Computed values

orthorhombic Al4PtNi in Cmmm, orthorhombic / DFT (r2SCAN) (remark: without LO-TO splitting) / highest phonon wavenumber at q = 0 (without LO–TO splitting) 341 cm-1